CH3CCH surface species on a TaSi2(10-12) slab with silicon termination by rev-vdW-DF2 (remark: this method missed its lab check) -> adsorption energy (negative if bound) -2.51 eV, formation energy (against CH4(g) and H2(g)) 2.33 eV
adsorbed Cl atom on Ge(100)-2×1 with each dimer capped by one OH and one H and all OH groups along one side of the row, θ = 0.78 nm⁻² by rev-vdW-DF2//r²SCAN+rVV10 (remark: not checked against measurements; a self-trapped state could be lower; the gap nearly closes, so it's sensitive to the cell and method) -> adsorption energy (negative if bound) -2.29 eV, adsorption energy (against half a free Cl2 molecule) -0.87 eV
HfBr4 adsorbed on Ru(0001) precovered with 1 ML H in fcc hollows, molecular adsorption, coverage 0.99 nm⁻² by r²SCAN+rVV10 (remark: not checked against measurements) -> adsorption energy (negative if bound) -0.58 eV
AlCl3 adsorbed on bare zinc-blende ZnS(110), molecular adsorption, coverage 0.82 nm⁻² by RPBE-D3//r²SCAN+rVV10 (remark: the same calculation in r2SCAN+rVV10 missed its lab check; counts from the monomer, though the vapour can be largely dimers) -> adsorption energy (negative if bound) -1.74 eV
hexafluoroacetylacetone (enol) adsorbed on chlorinated monoclinic HfO2(-111), with 2.3 terminal Cl and 6.9 bridging Cl per nm², coverage 0.76 per nm², intact by RPBE-D3//r²SCAN+rVV10 (remark: not checked against measurements) -> adsorption energy (negative if bound) -0.40 eV
SiH3I adsorbed on Ni-terminated δ-Ni2Si(100) (axes b < a < c) by optB88-vdW//rev-vdW-DF2 (remark: the same calculation in rev-vdW-DF2 missed its lab check) -> adsorption energy (negative if bound) -2.12 eV, formation energy (against SiH4(g), HI(g) and H2(g)) -2.78 eV
F atom adsorbed on Ir(111) at a F precoverage of 13.6 nm⁻², cell cross-section 1.03 nm^2 by r²SCAN+rVV10//rev-vdW-DF2 (remark: the same calculation in rev-vdW-DF2 missed its lab check on clean surfaces) -> adsorption energy (negative if bound) -3.45 eV, change in adsorption energy from the clean surface (positive if weaker) 0.07 eV
RuO4 adsorbed on amorphous SiO2 with 2.1 OSiMe3 and 2.1 OH per nm², coverage 0.69 per nm², intact by HSE06-D3//r²SCAN+rVV10 (remark: not checked against measurements; distant slab atoms move, so it may depend on the cell's size; one small patch, and a learned potential made the glass; the surface is metastable, as it has a lower form; at best metastable, as a reacted form is lower in r2SCAN+rVV10) -> adsorption energy (negative if bound) -0.59 eV
SiMe3(OEt) adsorbed on bare RuO2(110), molecular adsorption, coverage 0.85 nm⁻² by vdW-DF2 (remark: the same calculation in r2SCAN+rVV10 missed its lab check) -> adsorption energy (negative if bound) -1.39 eV
Al(CH3)I2 adsorbed on Al/Sc-terminated Al3Sc(111) by r²SCAN+rVV10//rev-vdW-DF2 (remark: the same calculation in rev-vdW-DF2 missed its lab check) -> adsorption energy (negative if bound) -2.26 eV, formation energy (against Al(s), CH4(g), HI(g) and H2(g)) -3.59 eV
Rh(CH2CHCH2)3 on the (111) surface of rhodium precovered with 10.2 oxygen atoms per nm², cell cross-section 1.57 nm^2 by r²SCAN+rVV10//rev-vdW-DF2 (remark: the same calculation in rev-vdW-DF2 missed its lab check on clean surfaces; the slab's lower magnetic state isn't used) -> adsorption energy (negative if bound) -1.82 eV
HfCl4 on unpassivated CoSi2(111), Si-Co-Si trilayer-terminated, molecular adsorption, coverage 0.91 nm⁻² by r²SCAN+rVV10 (remark: not checked against measurements; at best metastable, as a reacted form is lower in r2SCAN+rVV10) -> adsorption energy (negative if bound) -1.16 eV
HBr on the hydroxylated (0001) surface of hexagonal La2O3 carrying 10.0 OH groups per nm², molecular adsorption, coverage 0.83 nm⁻² by ωB97M-V//r²SCAN+rVV10 (remark: not checked against measurements; one of several forms of this termination; the surface is metastable, as it has a lower form; at best metastable, as a reacted form is lower in r2SCAN+rVV10) -> adsorption energy (negative if bound) -0.33 eV
Ti(OMe)4 adsorbed on bare RuAl(110), molecular adsorption, coverage 1.00 nm⁻² by r²SCAN+rVV10 (remark: this method missed its lab check; counts from the monomer, though the vapour can be largely dimers) -> adsorption energy (negative if bound) -2.76 eV
H2 adsorbed on Co/Si-terminated CoSi(100) by rev-vdW-DF2 (remark: this method missed its lab check) -> adsorption energy (negative if bound) -0.66 eV
atomic H adsorbed on fluorinated bixbyite Y2O3(111), with 9.3 F per nm², coverage 0.52 per nm² by RPBE-D3//r²SCAN+rVV10 (remark: not checked against measurements; a self-trapped state could be lower; the gap nearly closes, so it's sensitive to the cell and method; one of several forms of this termination) -> adsorption energy (negative if bound) -0.76 eV, adsorption energy (against half a free H2 molecule) 1.53 eV